| crystal | symmetry | method | compression modulus [GPa] |
|---|---|---|---|
| tetragonal CdSn3Se4 | P4/mmm, #123 | HSE06 | 53 |
| rhombohedral In4GaAs2P3 | R3m, #160 | PBEsol | 63 |
| hexagonal Zr3Ti3Sn2P | P-62m, #189 | PET-OMat-S (machine-learned potential) | 118 |
| orthorhombic Hf2SnGeO8 | Cmmm, #65 | PBEsol | 217 |
| tetragonal ScRh2Ni | P4/mmm, #123 | BEEF-vdW | 164 |
| monoclinic LiCu2VSe3S | Cm, #8 | PBEsol | 25 |
| orthorhombic HfSnGe2O8 | Cmmm, #65 | PBEsol | 218 |
| monoclinic BeHgS2 | Cm, #8 | PBEsol | 75 |
| orthorhombic Ta3Al5 | Fmm2, #42 | PBEsol | 137 |
| MgCd2Zn2Se5 | I-4m2 | PBEsol | 56 |
| trigonal Co3Al2Ga | P-3m1, #164 | r²SCAN | 201 |
| triclinic Sc4Te7Se | P1, #1 | PET-OMat-S (machine-learned potential) | 29 |